With r2SCAN+rVV10, we obtain for C₁₂H₈Cl₂N₂ [P2₁/c, #14] a field gradient Vzz (N) of -10.7 ×10²¹ V/m², a field gradient's asymmetry (N) of 0.34, a quadrupole coupling size (N) of 5.27 MHz, a highest NQR line (N) of 4.40 MHz, a field gradient Vzz (Cl) of 34.6 ×10²¹ V/m² and a field gradient's asymmetry (Cl) of 0.11. With r2SCAN+U, we obtain for NiMn2O4 [Fdd2] a field gradient Vzz (Ni) of 6.06 ×10²¹ V/m², a field gradient's asymmetry (Ni) of 0.99, a quadrupole coupling size (Ni) of 23.7 MHz, a highest NQR line (Ni) of 13.7 MHz, a field gradient Vzz (Mn) of 1.20 ×10²¹ V/m² and a field gradient's asymmetry (Mn) of 0.95. Calculations on Co₂Pd [I4/mmm, #139] with r2SCAN yield a field gradient Vzz (Co) of 0.82 ×10²¹ V/m², a field gradient's asymmetry (Co) of 0.00, a quadrupole coupling size (Co) of 8.35 MHz, a highest NQR line (Co) of 1.79 MHz, a field gradient Vzz (Pd) of 2.34 ×10²¹ V/m² and a field gradient's asymmetry (Pd) of 0.00. Calculations on Ca(O₂)₂ [P2/m, #10] with r2SCAN+rVV10 yield a field gradient Vzz (Ca) of 2.46 ×10²¹ V/m², a field gradient's asymmetry (Ca) of 0.25, a quadrupole coupling size (Ca) of 2.42 MHz and a highest NQR line (Ca) of 0.516 MHz. With r2SCAN, we obtain for TiPdGe [P6₃mc, #186] a field gradient Vzz (Ti) of -2.39 ×10²¹ V/m², a field gradient's asymmetry (Ti) of 0.10, a quadrupole coupling size (Ti) of 14.3 MHz, a highest NQR line (Ti) of 3.06 MHz, a field gradient Vzz (Pd) of 0.26 ×10²¹ V/m² and a field gradient's asymmetry (Pd) of 0.80. Calculations on HfZrTiPd4As4 [Pm] with r2SCAN yield a field gradient Vzz (Hf) of -8.42 ×10²¹ V/m², a field gradient's asymmetry (Hf) of 0.24, a quadrupole coupling size (Hf) of 686 MHz, a highest NQR line (Hf) of 146 MHz, a field gradient Vzz (Zr) of 4.58 ×10²¹ V/m² and a field gradient's asymmetry (Zr) of 0.81. With r2SCAN, we obtain for Y₃Ga₃Si₂ [Cmcm, #63] a field gradient Vzz (Si) of -2.34 ×10²¹ V/m² and a field gradient's asymmetry (Si) of 0.64. Calculations on C₁₂H₃₆Br₂P₄Tc [I4̄2m, #121] with r2SCAN+rVV10 yield a field gradient Vzz (Tc) of -27.8 ×10²¹ V/m², a field gradient's asymmetry (Tc) of 0.68, a quadrupole coupling size (Tc) of 86.7 MHz, a highest NQR line (Tc) of 13.9 MHz, a field gradient Vzz (P) of -9.12 ×10²¹ V/m² and a field gradient's asymmetry (P) of 0.08. With r2SCAN, we obtain for NaTi₂N₃ [Cmcm, #63] a field gradient Vzz (Na) of -1.90 ×10²¹ V/m², a field gradient's asymmetry (Na) of 0.64, a quadrupole coupling size (Na) of 4.78 MHz, a highest NQR line (Na) of 2.55 MHz, a field gradient Vzz (Ti) of 2.62 ×10²¹ V/m² and a field gradient's asymmetry (Ti) of 0.30. Calculations on Zr₄TiNi [P4/mcc, #124] with r2SCAN yield a field gradient Vzz (Zr) of 7.64 ×10²¹ V/m², a field gradient's asymmetry (Zr) of 0.03, a quadrupole coupling size (Zr) of 32.5 MHz, a highest NQR line (Zr) of 9.75 MHz, a field gradient Vzz (Ti) of -4.59 ×10²¹ V/m² and a field gradient's asymmetry (Ti) of 0.00. With r2SCAN+rVV10, we obtain for Li₃BaSr₂BiSb₂ [Amm2, #38] a field gradient Vzz (Sb) of -7.58 ×10²¹ V/m², a field gradient's asymmetry (Sb) of 0.49, a quadrupole coupling size (Sb) of 99.5 MHz and a highest NQR line (Sb) of 28.6 MHz. Calculations on La₂Ir₄ZnSi₃ [P4̄m2, #115] with r2SCAN yield a field gradient Vzz (La) of -5.61 ×10²¹ V/m², a field gradient's asymmetry (La) of 0.63, a quadrupole coupling size (La) of 28.0 MHz, a highest NQR line (La) of 5.74 MHz, a field gradient Vzz (Zn) of 1.73 ×10²¹ V/m² and a field gradient's asymmetry (Zn) of 0.00. Calculations on Rb₂NaAl₂(PO₄)₃ [P2₁/c, #14] with r2SCAN yield a field gradient Vzz (Na) of -0.71 ×10²¹ V/m², a field gradient's asymmetry (Na) of 0.54, a quadrupole coupling size (Na) of 1.80 MHz and a highest NQR line (Na) of 0.941 MHz. Calculations on NaUICl₄ [C2/m, #12] with r2SCAN+U yield a field gradient Vzz (Na) of 0.51 ×10²¹ V/m², a field gradient's asymmetry (Na) of 0.58, a quadrupole coupling size (Na) of 1.28 MHz, a highest NQR line (Na) of 0.673 MHz, a field gradient Vzz (I) of -22.3 ×10²¹ V/m² and a field gradient's asymmetry (I) of 0.19. Calculations on Ba12Sb5P2 [C2/m] with r2SCAN+rVV10 yield a field gradient Vzz (P) of 1.48 ×10²¹ V/m² and a field gradient's asymmetry (P) of 0.61. With r2SCAN, we obtain for SnNb₃(PO₄)₆ [R3, #146] a field gradient Vzz (Sn) of 0.76 ×10²¹ V/m² and a field gradient's asymmetry (Sn) of 0.00.